Simulation summary

With G0W0 from r2SCAN, we obtain for cubic calcium pyrotantalate (Fd-3m) a theoretical difference between the direct and fundamental G0W0 band gaps without excitonic effects of 0.00 eV.

With G0W0 from r2SCAN, we obtain for orthorhombic ordered Ga0.5Al0.5P (Pmc2_1) a theoretical difference between the direct and fundamental G0W0 band gaps without excitonic effects of 0.20 eV.

Calculations on 3C-aluminum nitride with G0W0 from r2SCAN yield a theoretical difference between the direct and fundamental G0W0 band gaps without excitonic effects of 0.97 eV.

With G0W0 from r2SCAN, we obtain for thoreaulite (SnTa2O6) a theoretical difference between the direct and fundamental G0W0 band gaps without excitonic effects of 0.03 eV.

With G0W0 from r2SCAN, we obtain for cubic lutetia a theoretical difference between the direct and fundamental G0W0 band gaps without excitonic effects of 0.00 eV.

Calculations on triclinic (As2F2)(AsCl3)6 (P-1) with G0W0 from r2SCAN yield a theoretical difference between the direct and fundamental G0W0 band gaps without excitonic effects of 0.00 eV.

Calculations on monoclinic GeNb2O6 (C2/c) with G0W0 from r2SCAN yield a theoretical difference between the direct and fundamental G0W0 band gaps without excitonic effects of 0.04 eV.

With G0W0 from r2SCAN, we obtain for rutile titanium dioxide (P4_2/mnm) a theoretical difference between the direct and fundamental G0W0 band gaps without excitonic effects of 0.03 eV.

With G0W0 from r2SCAN, we obtain for cubic Rb2WO3(TeO3) (P2_13) a theoretical difference between the direct and fundamental G0W0 band gaps without excitonic effects of 0.09 eV.

With G0W0 from r2SCAN, we obtain for Tl2Ta3NbO11 (C2221) a theoretical difference between the direct and fundamental G0W0 band gaps without excitonic effects of 0.05 eV.

With G0W0 from r2SCAN, we obtain for SrHg3Ti4O12 (C2/m) a theoretical difference between the direct and fundamental G0W0 band gaps without excitonic effects of 0.22 eV.

Calculations on monoclinic ordered ZnGe0.5Si0.5N2 (P2_1) with G0W0 from r2SCAN yield a theoretical difference between the direct and fundamental G0W0 band gaps without excitonic effects of 0.00 eV.

Calculations on monoclinic (B3P4H16)(BF4) (Cm) with G0W0 from r2SCAN yield a theoretical difference between the direct and fundamental G0W0 band gaps without excitonic effects of 0.02 eV.

Calculations on CsRbMgGeTe4 (C2) with G0W0 from r2SCAN yield a theoretical difference between the direct and fundamental G0W0 band gaps without excitonic effects of 0.15 eV.

With G0W0 from r2SCAN, we obtain for tetragonal Rb4Au3Br (P4/mmm) a theoretical difference between the direct and fundamental G0W0 band gaps without excitonic effects of 1.34 eV.

With G0W0 from r2SCAN, we obtain for rhombohedral LaAuO2 (R-3m) a theoretical difference between the direct and fundamental G0W0 band gaps without excitonic effects of 0.10 eV.

Calculations on monoclinic YSbO4 (C2/c) with G0W0 from r2SCAN yield a theoretical difference between the direct and fundamental G0W0 band gaps without excitonic effects of 0.11 eV.

Calculations on trigonal KPrCd2S4 (P-3m1) with G0W0 from r2SCAN (remark: 4f levels left out) yield a theoretical difference between the direct and fundamental G0W0 band gaps without excitonic effects of 0.00 eV.

With G0W0 from r2SCAN, we obtain for monoclinic BeAl4Te7 (P2_1) a theoretical difference between the direct and fundamental G0W0 band gaps without excitonic effects of 0.07 eV.

With G0W0 from r2SCAN, we obtain for tetragonal K2MgH4 (I4/mmm) a theoretical difference between the direct and fundamental G0W0 band gaps without excitonic effects of 0.46 eV.